Calculated properties

r²SCAN run on 2H-tungsten diselenide, phosphorus–hydrogen complex (P_Se–Hᵢ), 2H polytype, at the measured lattice, charge 0, C3v symmetry, atom: the defect's P, with 1 H and 3 W as neighbours finished: on-site IFC along the stiffest principal axis (rest of the lattice fixed) = 37.6 eV/Å², self-force constant along the middle principal axis with the rest of the lattice frozen = 16.7 eV/Å², on-site IFC (softest axis, other atoms fixed) = 16.4 eV/Å²
transition-state theory on HSE06-D3(BJ)//r²SCAN+rVV10 run on amorphous HfO2 with 6.7 OH per nm², tetrakis(tert-butoxo)hafnium adsorbed, 2.39 nm² cell, gas at 10 Pa (remark: not checked against measurements; one patch of a glass that a learned potential made) finished: log10 of the fractional coverage of physisorbed or chemisorbed intact molecules in equilibrium with the gas at 250 °C, not counting reactions = 0.0
harmonic transition-state theory on RPBE//rev-vdW-DF2 run on surface reaction CH₂CO_ads → CH₂_ads + CO_ads over Rh(211) finished: decadic logarithm of the forward rate coefficient in s⁻¹ at 200 °C = 13.0, decadic logarithm of the forward rate coefficient in s⁻¹ at 300 °C = 13.1, decadic logarithm of the forward rate coefficient in s⁻¹ at 400 °C = 13.1, log10 of the reverse reaction rate per site in s⁻¹ at unit coverages and 300 °C = 0.4, log10 of the reactive uptake coefficient per gas-surface collision at T = 300 °C = 0.0
HSE06 ΔSCF on r²SCAN geometries run on amorphous InGaZnO4, Ga atom (with a share of the trapped electrons; neighbours O at 1.92, 1.97 and 1.98 Å; nearest metal Ga at 2.60 Å; 2.16 Å from the defect) at an O vacancy holding one H (charge -1; as H on metal; the missing O was bonded to 1 In, 1 Ga and 1 Zn; nearest metals Zn at 2.0 Å, In at 2.1 Å, Ga at 2.2 Å, Ga at 2.6 Å and Ga at 2.9 Å) (remark: not checked against measurements; a learned potential made the glass; it may ionize in a larger cell; metals trap two of the electrons, and in HSE06 such forms are almost never as stable as charge +1; without the cell's charged background, about 0.2 eV higher per unit of positive charge) finished: Ga 2p chemical shift in binding energy, referenced to the average of all Ga sites in the defect-free film = -0.74 eV
optB88-vdW//rev-vdW-DF2 run on H loss from cyclo[C(CH₂CH₃)CH₂CH₂CH₂CH₂CH₂]* to the surface, giving cyclo[C(CH₂CH₃)CH₂CH₂CH₂CH₂CH]* + H*, on Ru(0001) (remark: not checked against measurements) finished: reaction energy relative to isolated adsorbed species, without coadsorbate interactions = -0.48 eV
ωB97M-V//ωB97X-D3(BJ) run on gas-phase ligand exchange Si(CH3)3(N(CH3)2) + Zn(C2H5)2 → Si(CH2CH3)(CH3)3 + Zn(N(CH3)2)(C2H5) (remark: not checked against measurements) finished: enthalpic barrier at 298 K from infinitely separated reactants along the singlet reaction path = 121.6 kJ/mol
ωB97X-D3(BJ) run on the gas-phase ligand exchange ZrF4 + Al(C2H5)3 → Zr(C2H5)F3 + Al(C2H5)2F finished: r(Zr–C) for the bond formed in the first product = 2.19 Å, Mayer bond order between the newly bonded Zr and C atoms in the first product = 0.98, Hirshfeld atomic charge of zirconium in product 1 = 0.93 e, new Al–F bond length in the second product = 1.67 Å, Mayer bond order (MBO) of the newly formed Al–F bond in the second product = 1.06, partial atomic charge of aluminum in the second product (Hirshfeld method) = 0.63 e
PBEsol run on wurtzite Al0.67Sc0.33N with Ca on 4.17% of the cation sites and Ti on 4.17% of the cation sites, stress-free, one quasi-random Al28Sc16Ti2Ca2N48 cell finished: open-circuit LA velocity along c, v_L^D = 8.14 km/s
harmonic transition-state theory on optB88-vdW//rev-vdW-DF2 run on reaction Ni(iPr-dad)* → Ni* + iPr-dad* on Ni(111), iPr-dad: 1,4-diisopropyl-1,4-diazabutadiene (remark: the same calculation in rev-vdW-DF2 missed its lab check on barriers) finished: decadic logarithm of the forward rate coefficient in s⁻¹ at 200 °C = 4.6, decadic logarithm of the forward rate coefficient in s⁻¹ at 300 °C = 6.0, decadic logarithm of the forward rate coefficient in s⁻¹ at 400 °C = 7.0, log10 of the reverse reaction rate per site in s⁻¹ at unit coverages and 300 °C = 10.1
RPBE//r²SCAN+rVV10 run on OH-terminated a-SiO₂ with 0.7 HCl/nm² adsorbed (rearranged structure), 1.45 nm² surface cell (remark: one patch of a glass that a learned potential made) finished: ΔV_vac relative to the unmodified surface, referenced to the bulk-like potential in the slab interior = 0.28 eV
RPBE on rescaled rev-vdW-DF2 geometries run on As in place of one Si atom 4.4 Å below the Co/Si-terminated CoSi(100) surface (remark: the same calculation in rev-vdW-DF2 missed its lab check on pure metals; the clean slab may be magnetic) finished: substitutional impurity formation energy (μ_As set by gaseous AsH₃ minus 3/2 H₂, μ_Si by bulk solid Si) = 1.09 eV
RPBE run on ruthenium cluster containing 6 atoms, supported on cobalt(0001), most stable structure located, not reacted with the substrate (remark: the same calculation in r2SCAN+rVV10 missed its lab check; a larger cell may hold a lower, longer shape; its magnetic state differs between methods) finished: cluster binding energy per atom vs. separated adatoms on the surface (positive = bound) = 0.67 eV, detachment energy of one atom to an isolated adatom = 1.13 eV, formation energy per atom relative to the bulk metal = 1.13 eV, E_b/n relative to isolated gas-phase atoms (positive = bound) = 4.85 eV, E_4 + E_2 − E_N (adsorbed clusters, N the total number of atoms) = 1.41 eV, E_3 + E_3 − E_N (adsorbed clusters, N the total number of atoms) = 1.89 eV
transition-state theory with Eckart tunneling on ωB97M-V//ωB97X-D3(BJ) run on the gas-phase reaction MoH2Cp2 + Si(OH)(OSiH3)3 → MoHCp2(OH) + SiH(OSiH3)3, second reactant: a molecular model of a lone silanol; surface modeled: silica (remark: not checked against measurements) finished: log10 per-collision reaction probability (HPL, 100 °C) = -33.7, log10 per-collision reaction probability (HPL, 200 °C) = -28.2, log10 per-collision reaction probability (HPL, 300 °C) = -24.7, log10 per-collision reaction probability (HPL, 400 °C) = -22.2
LAK + Boltzmann transport with a constant mean free path run on cubic Laves phase Al2La (Fd-3m), r2SCAN structure (remark: not checked against measurements) finished: [ρ(B) − ρ(0)]/ρ(0) (orbital, B ⊥ J, mean of three axes, Bλ = 100 T nm) = 1.8 %, [ρ(B) − ρ(0)]/ρ(0) (orbital, B ⊥ J, mean of three axes, Bλ = 1000 T nm) = 43 %, ordinary (orbital) longitudinal magnetoresistance averaged over three axes at a field–mean-free-path product of 100 T nm = 0.60 %, ordinary (orbital) longitudinal magnetoresistance averaged over three axes at a field–mean-free-path product of 1000 T nm = 14 %
RPBE on rescaled r²SCAN geometries run on trimolybdenum silicide (No. 223), free-standing (100) slab, 0.43 nm thick,, 3 atomic planes, top and bottom surfaces both Mo/Si-terminated, 300 K, in-plane transport along the more conductive <100> direction (remark: not checked against measurements) finished: conductance per unit width in the ballistic limit (Fermi energy shifted by -0.2 eV) = 5.43 G₀/nm, conductance per unit width in the ballistic limit (Fermi energy shifted by -0.1 eV) = 5.48 G₀/nm, conductance per unit width in the ballistic limit (Fermi energy shifted by +0.1 eV) = 5.15 G₀/nm, conductance per unit width in the ballistic limit (Fermi energy shifted by +0.2 eV) = 5.34 G₀/nm
ωB97M-V//ωB97X-D3(BJ) run on cleavage of the LuCl–Cl bond in gas-phase LuCl₂ (remark: not checked against measurements) finished: bond dissociation energy at 0 K = 4.34 eV
ωB97M-V//PBE0-D3(BJ) run on the gas-phase reaction Ru(C2H5)Cp(CO)2 → RuHCp(CO)2 + C2H4 (remark: this method missed its lab check on main-group barriers; a bond opens before this saddle, over an unknown barrier) finished: Eyring activation enthalpy at 298 K (single step) = 199.0 kJ/mol
PBE0-D3(BJ)//ωB97X-D3(BJ) run on cleavage of the CO–H bond in gas-phase HCO (remark: not checked against measurements) finished: bond dissociation energy at 0 K = 0.86 eV
scalar-relativistic r²SCAN run on isolated neutral V–Zr diatomic system, energetically lowest electronic state obtained finished: E_HOMO at R = 0.6 Å = -3.10 eV, E_HOMO at R = 0.7 Å = -2.96 eV, E_HOMO at R = 0.8 Å = -3.00 eV, E_HOMO at R = 0.9 Å = -4.68 eV, E_HOMO at R = 1 Å = -4.74 eV, E_HOMO at R = 1.1 Å = -4.33 eV
B2GP-PLYP-D3(BJ)//ωB97X-D3(BJ) run on electron-impact ion-pair formation from gas-phase NiF₂ giving NiF⁺ and F⁻ (remark: not checked against measurements) finished: 0 K thermochemical threshold energy = 10.94 eV
ωB97M-V//ωB97X-D3(BJ) run on dissociative attachment process e + InHFCl → Cl⁻ + InHF in the gas phase (remark: not checked against measurements) finished: 0 K thermochemical threshold energy = 0.35 eV
r²SCAN run on an O vacancy near the interface of SiO2 on 4H-SiC(1-100), 1.2 Å into the amorphous SiO2 from interface 2, at a site bonded to 2 Si (remark: one site in one model; shallow levels aren't counted; the defect moves or rebonds away from this site) finished: trap charge state in equilibrium with E_F at E_v of 4H-SiC = 0.00 e, q at E_F = E_CBM (4H-SiC) = -2 e
CCSD(T)//ωB97X-D3(BJ) run on vapor-phase SiF₂(OSiH₃) splitting into neutral SiF₂ and SiH₃O fragments (remark: not checked against measurements) finished: bond dissociation energy at 0 K = 3.69 eV
r²SCAN run on amorphous In-Ga-Zn oxide (In:Ga:Zn = 1:4:1), In atom (neighbours O at 2.00, 2.03, 2.08, 2.36 and 2.45 Å; nearest metal Ga at 3.01 Å; 4.17 Å from the defect) at interstitial H (charge 0; as H on metal; nearest metals Zn at 1.7 Å, Zn at 1.8 Å, Ga at 2.9 Å, Ga at 3.0 Å and In at 3.1 Å) (remark: a learned potential made the glass; the structure isn't a minimum in HSE06; this method's Ga and In couplings were 30 to 70% too small in two measured radicals; the isotropic part lacks core polarization; this form is never the stable one in HSE06) finished: Fermi contact term for ¹¹⁵In = -24.7 MHz, ¹¹⁵In A-tensor principal value (smallest by absolute value) = -22.8 MHz, ¹¹⁵In hyperfine coupling tensor principal component (intermediate in magnitude) = -25.3 MHz, largest-magnitude principal value of the ¹¹⁵In hyperfine tensor = -25.9 MHz
RPBE + a Boltzmann size-effect model run on LiNi2Si (Fm-3m), averaged over orientations, single crystal with fully diffuse surfaces (remark: not checked against measurements; its bulk resistivity comes from a calculation that missed its lab check) finished: resistivity of a 5 nm wide square wire at 295 K = 20.8 μΩ-cm, resistivity of a 10 nm wide square wire at 295 K = 14.0 μΩ-cm, resistivity of a 20 nm wide square wire at 295 K = 10.5 μΩ-cm, resistivity of a 50 nm wide square wire at 295 K = 8.27 μΩ-cm
ωB97M-V//r²SCAN+rVV10 with a CCSD(T) cluster correction run on Si(001)-2x1:Cl, reaction GeH2(g) + Cl* → GeH2Cl* (insertion in a surface bond) at a surface Ge atom next to Ge, 2.36 nm² surface cell (remark: not checked against measurements; a barrierless path may exist) finished: activation energy from the adsorbed state = 0.11 eV, transition state energy with respect to the isolated reactants = -0.33 eV, reverse barrier = 1.90 eV, overall reaction barrier, maximum energy rise from any state to a subsequent state = 0.11 eV
RPBE//r²SCAN+rVV10 run on Mo(110) with 8.0 O/nm² on the terrace, etch step *MoO + *O → MoO2(g) (the Mo is an adatom, and takes O from the terrace), 1.12 nm² surface cell (remark: not checked against measurements; the initial surface has a lower form; the open-shell product is less sure) finished: reaction energy with the separated products as the final state = 3.12 eV
r²SCAN on r²SCAN+rVV10 geometries run on p(2×2) asymmetric-dimer reconstruction of clean Ge(100), C atom (bonded to H and 2 C) of intact adsorbed acetylacetone (enol), adsorbate coverage of 0.78 per nm² finished: atoms-in-molecules (AIM) charge on C in the ground state = 0.10 e, final-state Bader charge of C, including the core-hole charge = -1.22 e, gain in QTAIM electron population of the adsorbate due to the core hole (exaggerates the charge transfer) = 0.34
TASK on r²SCAN geometries run on O-doped GaAs (F-43m, 8.1×10²⁰ cm⁻³, 3.7% of As sites substituted), non-SOC calculation, ordered array of neutral impurities, host at its undoped r2SCAN lattice constants (remark: not checked against measurements) finished: doping-induced valence band edge shift (aligned at the host cores) = -0.072 eV, spectral weight P_Km(k) of the valence band edge state = 92 %, oxygen character of the valence band edge = 0.9 %
ωB97M-V//ωB97X-D3(BJ) run on gas-phase dissociative electron attachment e⁻ + GeCl2(OEt) → GeCl2 + OEt⁻ (remark: not checked against measurements) finished: 0 K thermochemical threshold energy = 0.04 eV
optB88-vdW//rev-vdW-DF2 run on WCl₅* + Zn* → WCl₄* + ZnCl* on W(110) (remark: the same calculation in rev-vdW-DF2 missed its lab check; only an estimate, as no saddle converged) finished: energy barrier measured from the isolated adsorbed reactants = 0.01 eV
r²SCAN+rVV10 run on a shorted capacitor of tetragonal (P4mm) BaTiO3 (001) between IrO2-ended SrIrO3(001) electrodes, 17 cation planes thick, ending in BaO, cubic perovskite SrIrO3 strained to fit the film, abrupt single-domain model, planes counted from the interface that the polarization points away from (remark: not checked against measurements) finished: DOS(E_F) of cation plane 13 = 7.4e-06 per eV per cation, DOS(E_F) of cation plane 14 = 0.00057 per eV per cation, DOS(E_F) of cation plane 15 = 0.00086 per eV per cation, DOS(E_F) of cation plane 16 = 0.026 per eV per cation, DOS(E_F) of cation plane 17 = 0.014 per eV per cation